DFT results

When Cl$_{6}$CsTaTl in P3m1 (biaxial ε$_{∥}$ = +1.5%, (0001) plane) is calculated with PBEsol, the density of states N(E) averaged over approximately E$_{F}$ ± 0.2 eV is 1.031 states/eV per atom, the total energy per atom referenced to zero strain is 1.420 meV/atom and the average in-plane stress (tensile positive) is 0.527 GPa. We ran r2SCAN on Ag7Ni2 in I4/mmm (started as I4/mmm) and found that its density of states N(E) averaged over approximately E$_{F}$ ± 0.2 eV is 0.529 states/eV per atom. We ran PBEsol on As$_{2}$Co$_{5}$Y$_{2}$ in P4/mmm and found that its density of states N(E) averaged over approximately E$_{F}$ ± 0.2 eV is 0.762 states/eV per atom, its spin polarization ratio near the Fermi energy is -29.69 %, its polycrystalline shear modulus in the Voigt-Reuss-Hill approximation is 66.85 GPa, its modulus of elasticity (Hill average) is 172.8 GPa, its C$_{11}$ is 232.2 GPa and its C$_{12}$ is 75.56 GPa. We ran AM05 on Cd$_{4}$HgO$_{5}$ in C2/m (remark: doubtful: the average over energy may be far from the value at the Fermi level itself, and can even change the other way) and found that its density of states N(E) averaged over approximately E$_{F}$ ± 0.2 eV is 0.290 states/eV per atom. When Ag$_{4}$Au$_{3}$Si in P4/mmm (pressure: 9 GPa) is calculated with HLE17, the density of states N(E) averaged over approximately E$_{F}$ ± 0.2 eV is 0.259 states/eV per atom. We ran r2SCAN on Ir2CoNiAl4 in P4/mmm and found that its density of states N(E) averaged over approximately E$_{F}$ ± 0.2 eV is 0.376 states/eV per atom. When S$_{3}$SeWZr in Pm (under uniaxial strain of +4.5% in the [001] direction) is calculated with TPSS, the density of states N(E) averaged over approximately E$_{F}$ ± 0.2 eV is 0.650 states/eV per atom. We ran LDA on AgF$_{2}$ in Cmce and found that its density of states N(E) averaged over approximately E$_{F}$ ± 0.2 eV is 0.587 states/eV per atom. When ReV in Imma is calculated with LDA, the density of states N(E) averaged over approximately E$_{F}$ ± 0.2 eV is 0.538 states/eV per atom and the ⟨v$_{F}$⟩ is 5.886 10⁵ m/s. When C$_{2}$CuN$_{2}$Se$_{2}$ in C2/m (pressure: 0.5 GPa) is calculated with rVV10 (remark: doubtful), the density of states N(E) averaged over approximately E$_{F}$ ± 0.2 eV is 0.380 states/eV per atom and the maximum local spin moment is 0.000 Bohr magnetons. When Au$_{7}$W in Fm$\bar{3}$m is calculated with PBEsol, the density of states N(E) averaged over approximately E$_{F}$ ± 0.2 eV is 1.167 states/eV per atom, the polycrystalline shear modulus in the Voigt-Reuss-Hill approximation is 21.47 GPa, the modulus of elasticity (Hill average) is 62.11 GPa, the C$_{11}$ is 206.1 GPa, the C$_{12}$ is 186.2 GPa and the C$_{44}$ is 35.71 GPa. When Al3Se4 in R-3m (on the lattice of In3Se4) is calculated with r²SCAN+D3(BJ), the density of states N(E) averaged over approximately E$_{F}$ ± 0.2 eV is 0.180 states/eV per atom. We ran PBEsol on HgTe in P63/mmc and found that its density of states N(E) averaged over approximately E$_{F}$ ± 0.2 eV is 0.541 states/eV per atom. When Ca2Au4GaGe3 in P-4m2 (at 4 GPa) is calculated with r2SCAN (remark: doubtful: the average over energy may be far from the value at the Fermi level itself, and can even change the other way), the density of states N(E) averaged over approximately E$_{F}$ ± 0.2 eV is 0.372 states/eV per atom. When Y5Pt4 in C2/m is calculated with r2SCAN, the density of states N(E) averaged over approximately E$_{F}$ ± 0.2 eV is 0.649 states/eV per atom. When BaBiSeS in R3m (on the lattice of CaBiSeS) is calculated with mBEEF, the density of states N(E) averaged over approximately E$_{F}$ ± 0.2 eV is 0.458 states/eV per atom and the ⟨v$_{F}$⟩ is 4.767 10⁵ m/s. When C$_{4}$NbW$_{2}$Zr in C2/m is calculated with BLYP, the density of states N(E) averaged over approximately E$_{F}$ ± 0.2 eV is 0.292 states/eV per atom. When Mn$_{2}$Sn$_{2}$U in I4/mmm is calculated with r2SCAN (remark: not the ground state; doubtful: the average over energy may be far from the value at the Fermi level itself, and can even change the other way), the density of states N(E) averaged over approximately E$_{F}$ ± 0.2 eV is 0.976 states/eV per atom. When C$_{2}$CrLa in Amm2 (pressure: 4 GPa) is calculated with OFR2, the density of states N(E) averaged over approximately E$_{F}$ ± 0.2 eV is 0.358 states/eV per atom, the ⟨v$_{F}$⟩ is 3.223 10⁵ m/s, the spin polarization ratio near the Fermi energy is 25.91 % and the maximum local spin moment is 1.802 Bohr magnetons. We ran BEEF-vdW on Ag$_{2}$AlAuSc$_{4}$ in R$\bar{3}$m (in the Sc$_{4}$AuAg$_{2}$In lattice) and found that its density of states N(E) averaged over approximately E$_{F}$ ± 0.2 eV is 0.945 states/eV per atom. When Ba$_{2}$Cu$_{3}$NiSi$_{2}$ in P3m1 is calculated with r²SCAN+rVV10, the density of states N(E) averaged over approximately E$_{F}$ ± 0.2 eV is 0.394 states/eV per atom. When Co$_{4}$PtTi in F$\bar{4}$3m (biaxial ε$_{∥}$ = -0.5%, (111) plane) is calculated with r²SCAN+rVV10 (remark: doubtful), the density of states N(E) averaged over approximately E$_{F}$ ± 0.2 eV is 1.099 states/eV per atom, the spin polarization ratio near the Fermi energy is -57.16 %, the maximum local spin moment is 1.872 Bohr magnetons, the orbital moment m$_{orb}$ of the most strongly magnetic element is 0.044 Bohr magnetons, the total energy per atom referenced to zero strain is 0.650 meV/atom and the average in-plane stress (tensile positive) is -1.761 GPa. We ran r2SCAN on Cu2Al5 in I4/mmm (-2.25% biaxial strain in the (100) plane) and found that its density of states N(E) averaged over approximately E$_{F}$ ± 0.2 eV is 0.331 states/eV per atom, its total energy per atom referenced to zero strain is 6.951 meV/atom and its average in-plane stress (tensile positive) is -2.878 GPa. When La6Al2NO in Fm-3m (-3% biaxial strain in the (110) plane) is calculated with r2SCAN (remark: doubtful), the density of states N(E) averaged over approximately E$_{F}$ ± 0.2 eV is 0.403 states/eV per atom.